DFT results

the aqueous reaction H2O2 + SiH2(OH)2 → H2O + SiH(OH)3, undissociated molecules at 1 mol/L in pure water, no explicit solvent | ωB97M-V/SMD//B3LYP-D4 (remark: checked against only a few measurements) | ΔG_rxn at 25 °C -448.9 kJ/mol | electronic reaction energy ΔE -466.2 kJ/mol